Calculated properties

With RPBE on rescaled r2SCAN geometries, we obtain for B_i in ZrC (zirconium monocarbide) in Fm-3m (P_B2H6 = P_H2 = 1 bar, solid solution only, compounds not considered) (remark: not checked against measurements) a common logarithm of the equilibrium B-to-host atom ratio in solid solution at 100 °C of -26.2, a common logarithm of the equilibrium B-to-host atom ratio in solid solution at 400 °C of -12.0 and a common logarithm of the equilibrium B-to-host atom ratio in solid solution at 800 °C of -5.4.
Calculations on B_i in PtAl2 (platinum dialuminide) in Fm-3m (host Pt forced off its site and replaced there by B, exposed to 1 bar B2H6 + 1 bar H2, compound formation suppressed) with r2SCAN+rVV10 on rescaled r2SCAN geometries (remark: not checked against measurements; the lowest interstitial has a host atom off its site, which may take a high barrier to reach; in the undisturbed crystal it would dissolve less, bind to vacancies much more strongly and perhaps move faster; beyond the dilute limit, so only a formal value) yield a common logarithm of the equilibrium B-to-host atom ratio in solid solution at 800 °C of 0.6.